crystal; symmetry; system; functional; remark; result
amorphous In-Ga-Zn-O (In:Ga:Zn = 2:2:1); -; O atom (bonded to 2 In and 1 Ga at 1.89 to 2.12 Å), pristine structure from quench run 5; HSE06 on r2SCAN geometries; "such values missed their lab check; a learned potential made the glass"; ¹⁷O quadrupolar coupling constant C_Q 5.08 MHz
bare TiN(100) slab; -; reaction aniline → NHPh* + H* (by N-H scission, with the H going to the surface's N), in-plane cell area 1.16 nm²; RPBE//r2SCAN+rVV10; r2SCAN+rVV10 missed its lab check on barriers; "E_TS − E_IS, with the adsorbed state as initial state (IS) 1.02 eV; TS energy relative to separated reactants 1.20 eV"
bare tetragonal W2N(001), of the β-Mo2N type; -; "reaction SiMe3(NMe2) → C5H14NSi* + H* (by C-H scission, on the surface's metal atoms; SiMe3(NMe2) = (dimethylamino)trimethylsilane), in-plane cell area 1.46 nm²"; optB88-vdW//r2SCAN+rVV10; "not checked against measurements; its electronic state is in doubt; the slab has a lower form"; reaction energy from the separated reactants to the adsorbed products, with the surface annealed -2.45 eV
amorphous-phase InGaZnO4; -; metal with a share of the trapped electrons at an O vacancy (charge 0); HSE06 ΔSCF on r2SCAN geometries; "not checked against measurements; a learned potential made the glass; some sites may ionize in a larger cell; some sites include a lasting rearrangement of the glass"; "average In 3d binding energy shift for 50 sites occupied by In, with respect to the In average in the defect-free film -0.40 eV; minimum In 3d core-level shift (CLS) across 50 In sites, referenced to the mean In binding energy in the defect-free film -1.02 eV; highest In 3d core-level shift among 50 In sites, relative to the mean In 3d binding energy of the defect-free film 0.15 eV; dispersion (1 s.d.) of indium 3d core-level shifts among the 50 such sites occupied by indium 0.28 eV; average In 3d binding energy shift of the 12 In atoms coordinated by 3 O, with respect to the In average in the defect-free film -0.29 eV; average In 3d binding energy shift of the 29 In atoms coordinated by 4 O, with respect to the In average in the defect-free film -0.44 eV"
m-HfO2; -; Ca atom occupying a Hf lattice site, lowest-energy configuration for each charge state; r2SCAN; "a doubtful state; not checked against measurements"; "relaxation volume of the defect with charge 0 5.8 Å3; formation energy sensitivity to equibiaxial tensile strain in the (001) plane for the defect with charge 0, ∂E_form/∂ε -140 meV/%; slope of defect formation energy vs. axial tensile strain, uniaxial stress in the [100] direction, q = 0 -53 meV/%"
an isolated pair of neutral Li and Lu atoms; -; lowest electronic state found, head-on collision, by centre-of-mass energy; scalar-relativistic ωB97M-V; not checked against measurements; "turning-point distance for a collision energy of 1 eV 1.993 Å; turning-point distance for a collision energy of 3 eV 1.653 Å; turning-point distance for a collision energy of 10 eV 1.298 Å; turning-point distance for a collision energy of 30 eV 1.022 Å; turning-point distance for a collision energy of 100 eV 0.740 Å; turning-point distance for a collision energy of 300 eV 0.526 Å"
amorphous In-Ga-Zn-O (In:Ga:Zn = 1:1:2); -; "O atom (bonded to 2 In and 1 Zn; 3.47 Å from the defect) at interstitial H (charge -1; as H on metal; nearest metals Zn at 1.5 Å, In at 2.0 Å, In at 3.3 Å, Zn at 3.6 Å and In at 3.7 Å)"; HSE06 on r2SCAN geometries; "such values missed their lab check; a learned potential made the glass; usually not the lowest form at this charge; includes a lasting rearrangement of the glass"; ¹⁷O quadrupolar coupling constant C_Q 4.20 MHz
Lu-substituted GaN in the layered hexagonal phase, kept flat, with Lu at 16.7% cation-site occupancy; -; σ = 0, single SQS configuration, Ga40Lu8N48; r2SCAN; not checked against measurements; "cell parameter a 3.407 Å; lattice parameter c 4.720 Å"
splitting of surface-bound CH3NH2 into surface-bound CH3 and NH2 on the nitrogen-terminated (10-11) face of the epsilon phase of TaN; -; -; rev-vdW-DF2; -; "carbon-nitrogen distance in the activated complex (bond being broken) 1.96 Å; TS imaginary mode frequency with a frozen slab (absolute value) 667 cm^-1; net Bader charge of the adsorbate at the transition state -0.29 e; ZPE correction to the forward barrier -0.16 eV"
non-polar orthorhombic (Pbcn) HfO2 with In on 12.5% of the cation sites and Nb on 12.5% of the cation sites; -; stress-free, one quasi-random Hf24In4Nb4O64 cell; PBEsol; not checked against measurements; "short lattice constant of the pseudocubic cell 4.890 Å; intermediate-length cell edge in the pseudocubic setting 5.194 Å; long-axis lattice parameter of the pseudocubic cell 5.730 Å"
wet-chemical Ge-H bond oxidation by aqueous H2O2 in a Ge(GeH3)2(SiH3)-H cluster representing SiGe; -; oxidation in a single elementary step, 1 molar etchant, 3 more waters included explicitly; ωB97M-V/SMD//B3LYP-D4; "this method missed its lab check; B3LYP-D4 and ωB97M-V disagree, so the saddle may be misplaced; probably too high, as this functional overestimates saddles with a long O-O bond; ωB97M-V's barriers for Ge and SiGe are far above those from measured etch rates"; "maximum Gibbs energy rise from the reactants or any minimum to a later transition state at 25 °C 156.5 kJ/mol; lg(k/s⁻¹) per bond from Eyring theory at 25 °C and c(etchant) = 1 mol/L -14.6; Eyring log(k_2/M⁻¹ s⁻¹) per bond at 25 °C and infinite dilution -14.6"
polar orthorhombic (Pca21) HfO2 with Co on 3.12% of the cation sites and compensating vacancies on 1.56% of the O sites; -; stress-free, one quasi-random Hf31CoO63 cell, uniform polarization reversal with the polar and spacer layers swapping roles; r2SCAN+rVV10; "not checked against measurements; another path to the same state is lower"; activation barrier for ferroelectric switching 102.8 meV per formula unit
Ta; Im-3m; under a constant hydrostatic tension of 2 GPa, in tension along [111], other stresses relaxed, stress and strain counted from the hydrostatic state; r2SCAN; the structure may change to another form before the highest stress; "true tensile stress at 9.4% strain 11.9 GPa; true tensile stress at 10% strain 11.8 GPa; true tensile stress at 12.5% strain 13.4 GPa; true tensile stress at 15% strain 15.9 GPa; true tensile stress at 17.5% strain 18.4 GPa"
the gas-phase reaction Al(dmap)Cl2 → AlCl2 + dmap; -; dmap: 1-dimethylamino-2-propoxide; a collision-limit estimate on ωB97M(2)//PBE0-D3(BJ) with Lindemann falloff; not checked against measurements; log10 of an upper bound on the rate constant in s⁻¹ at 300 °C, in 100 Pa of N2 -34.3
amorphous In-Ga-Zn-O (In:Ga:Zn = 1:1:4); -; "In atom (neighbours O at 2.06, 2.08 and 2.08 Å; nearest metal Zn at 3.07 Å; 1.89 Å from the defect) with the most spin in its sphere at an O vacancy holding one H (charge 0; as H on metal; the missing O was bonded to 2 In and 2 Zn; nearest metals In at 1.9 Å, In at 2.2 Å, Zn at 2.3 Å, Zn at 2.5 Å and In at 3.5 Å)"; LAK on r2SCAN geometries; "not checked against measurements; a learned potential made the glass; it may ionize in a larger cell; the isotropic part lacks core polarization; this form is never the stable one in HSE06"; "¹¹⁵In isotropic hyperfine coupling constant 2395 MHz; smallest-magnitude principal value of the ¹¹⁵In hyperfine tensor 2308 MHz; principal ¹¹⁵In hyperfine coupling constant of intermediate magnitude 2312 MHz; principal value of A(¹¹⁵In) with the largest magnitude 2564 MHz"
gas-phase dissociative electron attachment e⁻ + RuCp(CO) → RuCp⁻ + CO; -; -; B2GP-PLYP-D3(BJ)//ωB97X-D3(BJ); "not checked against measurements; a ground state's spin is unsure"; thermochemical onset at 0 K 2.09 eV
N(CH3)2 adsorbed on Al/Rh-terminated RhAl(110); -; -; optB88-vdW//rev-vdW-DF2; the same calculation in rev-vdW-DF2 missed its lab check; formation energy referenced to gas-phase CH4, NH3 and H2 1.28 eV
titanium-doped HfO2 in the polar Pca2_1 phase, Ti on 6.25% of cation sites; -; (111)-oriented film at +1% biaxial strain, single Hf30Ti2O64 special quasirandom structure; r2SCAN; not checked against measurements; calculated bandgap energy (counting any defect levels) 3.39 eV
indium phosphide (InP); F-43m, cubic; tensile loading in the [221] direction, uniaxial stress state; r2SCAN; -; "true tensile stress at 15% strain 11.2 GPa; true tensile stress at 17.5% strain 11.9 GPa; true tensile stress at 20% strain 12.2 GPa; true tensile stress at 22.5% strain 11.8 GPa"
splitting of surface-bound C2H2 into 2 surface-bound CH fragments on iridium(111) with a pre-existing boron coverage of 23.3 atoms per nm²; -; slab cell with a surface area of 1.03 nm²; RPBE//rev-vdW-DF2; "the saddle has no imaginary mode on a rigid slab; the surface itself rearranges; the layer rearranges into a higher form than its reference, and a lower one may exist; the search may have missed a lower arrangement of the layer; the clean surface's value is doubtful"; transition-state energy relative to that on the clean surface, both referenced to the gas phase -0.22 eV
gas-phase dissociation MoCp2H2⁺ → MoCpH2 + Cp⁺; -; -; ωB97M-V//ωB97X-D3(BJ); not checked against measurements; dissociation energy D_0 7.06 eV
SiO2 on the (0001) and (000-1) surfaces of 4H-SiC; -; "interstitial H (charge -1; 4.7 Å into the amorphous SiO2 from the interface at the C face (000-1) of 4H-SiC; nearest its centre are H at 0.0 Å, Si at 1.5 Å and O at 2.3 Å) in a stack"; PBEsol on HSE06 geometries; "atoms' shifts narrowly missed their lab check; one small model of the interface"; "change in initial-state Si 2p binding energy caused by the defect at one atom 3.8 Å from its centre -0.95 eV; change in initial-state O 1s binding energy caused by the defect at one atom 3.9 Å from its centre -0.59 eV; change in initial-state Si 2p binding energy caused by the defect at one atom 3.9 Å from its centre -0.40 eV"
an adlayer of atomic I on Si-terminated IrSi(011) (axes b < a < c); -; 1.57 nm² cell; rev-vdW-DF2; "not checked against measurements; lies above a mixture of thinner and denser layers in rev-vdW-DF2"; "mean energy of formation per adsorbate from I2(g) at 8.3 per nm² -1.18 eV; mean energy of formation per adsorbate from I2(g) at 8.9 per nm² -1.10 eV"
gas-phase dissociation In(EtCp)Me2⁺ (rearranged) → InMe2 + EtCp⁺; -; -; ωB97M-V//ωB97X-D3(BJ); "not checked against measurements; a ground state's spin is unsure"; dissociation energy D_0 3.35 eV